DFT results

the reaction MoO(NH3)(OH)* → MoO2(NH3)* + H* on β-Mo2N(001) was studied in non-spin-polarized r²SCAN+rVV10//rev-vdW-DF2 (remark: the same calculation in rev-vdW-DF2 missed its lab check; these minima needn't be the lowest), where its forward activation energy from the local minimum immediately preceding the transition state equals 0.858 eV and its reverse barrier from the local minimum just after the transition state equals 1.420 eV.
Within non-spin-polarized r²SCAN+rVV10//rev-vdW-DF2 in VASP, the reaction CH2NH2* → CH2NH* + H* on CoSi(100) (remark: the same calculation in rev-vdW-DF2 missed its lab check; these minima needn't be the lowest) is found to have a forward activation energy from the local minimum immediately preceding the transition state of 1.016 eV and a reverse barrier from the local minimum just after the transition state of 0.751 eV.
Within non-spin-polarized r²SCAN+rVV10//rev-vdW-DF2, the reaction MoO2Cl* → MoO2* + Cl* on Mo3Si(110) (remark: the same calculation in rev-vdW-DF2 missed its lab check; these minima needn't be the lowest) is found to have a forward activation energy from the local minimum immediately preceding the transition state of 0.436 eV and a reverse barrier from the local minimum just after the transition state of 0.279 eV.
the reaction N2* → 2 N* on Al3Ti(110) was studied in non-spin-polarized r²SCAN+rVV10//rev-vdW-DF2 (remark: the same calculation in rev-vdW-DF2 missed its lab check; these minima needn't be the lowest), where its forward activation energy from the local minimum immediately preceding the transition state equals 0.322 eV and its reverse barrier from the local minimum just after the transition state equals 2.326 eV.
Within non-spin-polarized r²SCAN+rVV10//rev-vdW-DF2 in VASP, SiHI* decomposition to SiH* + I* on NiSi(111) (remark: the same calculation in rev-vdW-DF2 missed its lab check; these minima needn't be the lowest) is found to have a forward activation energy from the local minimum immediately preceding the transition state of 0.288 eV and a reverse barrier from the local minimum just after the transition state of 0.918 eV.
Within non-spin-polarized r²SCAN+rVV10//rev-vdW-DF2 in VASP, the reaction Al(Me-amd)I* → AlI* + Me-amd* on θ-CuAl2(001) (Me-amd: N,N'-dimethylacetamidinate) (remark: the same calculation in rev-vdW-DF2 missed its lab check; these minima needn't be the lowest) is found to have a forward activation energy from the local minimum immediately preceding the transition state of 0.070 eV and a reverse barrier from the local minimum just after the transition state of 0.349 eV.
Within non-spin-polarized r²SCAN+rVV10//rev-vdW-DF2 in VASP, the elementary step CHC(O)CHC(C)O* + * → CC(O)CHC(C)O* + H* on Mo(111) (remark: the same calculation in rev-vdW-DF2 missed its lab check; these minima needn't be the lowest) is found to have a forward activation energy from the local minimum immediately preceding the transition state of 0.018 eV and a reverse barrier from the local minimum just after the transition state of 0.891 eV.
Within non-spin-polarized r²SCAN+rVV10//rev-vdW-DF2 in VASP, the surface reaction CH$_3$C(CH)CHC(CH$_2$)CH$_2$(ads) + O(ads) → CH$_3$C(C)CHC(CH$_2$)CH$_2$(ads) + OH(ads) on Ru(10-15) (remark: the same calculation in rev-vdW-DF2 missed its lab check; these minima needn't be the lowest) is found to have a forward activation energy from the local minimum immediately preceding the transition state of 0.561 eV and a reverse barrier from the local minimum just after the transition state of 0.956 eV.
Within non-spin-polarized r²SCAN+rVV10//rev-vdW-DF2 in VASP, breakdown of CCCCC already adsorbed on iridium (211) into CCCC* and adsorbed C (remark: the same calculation in rev-vdW-DF2 missed its lab check; these minima needn't be the lowest) is found to have a forward activation energy from the local minimum immediately preceding the transition state of 0.741 eV and a reverse barrier from the local minimum just after the transition state of 1.081 eV.
the reaction HCN* → CN* + H* on tetragonal WSi2(112) was studied in non-spin-polarized r²SCAN+rVV10//rev-vdW-DF2 in VASP (remark: the same calculation in rev-vdW-DF2 missed its lab check; these minima needn't be the lowest), where its forward activation energy from the local minimum immediately preceding the transition state equals 0.790 eV and its reverse barrier from the local minimum just after the transition state equals 1.217 eV.
CCHN* decomposition to CHC* + N* on NiAl(110) was studied in non-spin-polarized r²SCAN+rVV10//rev-vdW-DF2 (remark: the same calculation in rev-vdW-DF2 missed its lab check; these minima needn't be the lowest), where its forward activation energy from the local minimum immediately preceding the transition state equals 1.311 eV and its reverse barrier from the local minimum just after the transition state equals 1.105 eV.
C$_2$H$_5$* decomposition to C$_2$H$_4$* + H* on NiSi$_2$(111) was studied in non-spin-polarized r²SCAN+rVV10//rev-vdW-DF2 (remark: the same calculation in rev-vdW-DF2 missed its lab check; these minima needn't be the lowest), where its forward activation energy from the local minimum immediately preceding the transition state equals 1.901 eV and its reverse barrier from the local minimum just after the transition state equals 0.276 eV.